Simulation summary

optB88-vdW predicts that a neutral La vacancy (VLa) in tetragonal Ir<sub>2</sub>Ta<sub>2</sub>La (I4/mmm, No. 139) (25-atom cell, from the pure elements) (remark: doubtful: it includes the strain energy of another functional's geometry) has a ΔE<sub>f</sub> of 4.0 eV.
DFT-r2SCAN predicts that neutral interstitial N (N<sub>i</sub>) in monoclinic Cu<sub>4</sub>Te<sub>2</sub>S (P2<sub>1</sub>/m, No. 11) (28-atom cell, from the pure elements) has a ΔE<sub>f</sub> of 2.0 eV.
DFT-r2SCAN predicts that neutral antisite Sc on the Pd sublattice (ScPd) (site 3 of 5) in tetragonal Sn<sub>3</sub>Pd<sub>12</sub>Sc (P4/mmm, No. 123) (32-atom cell, from the pure elements) has a ΔE<sub>f</sub> of -0.5 eV.
DFT-PBEsol gives neutral antisite Ga on the Pd sublattice (GaPd) in rhombohedral Ga<sub>4</sub>PdRh<sub>2</sub>Y (R-3m, No. 166) (32-atom cell, from the pure elements) a ΔE<sub>f</sub> of 2.0 eV.
r²SCAN+D3(BJ)-ATM predicts that neutral interstitial H (H<sub>i</sub>) in tetragonal InSc<sub>2</sub>MgN (P4/mmm, No. 123) (30-atom cell, from the pure elements) has a ΔE<sub>f</sub> of 0.2 eV.
OFR2 gives neutral antisite P on the Al sublattice (PAl) (site 1 of 5) in orthorhombic ordered AlP<sub>0.75</sub>As<sub>0.25</sub> (Amm2, No. 38) (32-atom cell, from the pure elements) a ΔE<sub>f</sub> of 3.1 eV.
MS-B86bl gives a neutral Pt vacancy (next to 8 Pt and 4 W) in WPt6Ag (P4/mmm) (32-atom cell, from the pure elements) a ΔE<sub>f</sub> of 1.6 eV.
MACE-MPA-0 (machine-learned potential) gives a neutral Ni vacancy (VNi) (next to 4 Fe and 8 Pt) in monoclinic Ni<sub>3</sub>Pt<sub>4</sub>Fe<sub>2</sub> (C2/m, No. 12) (36-atom cell, from the pure elements) a ΔE<sub>f</sub> of 1.1 eV.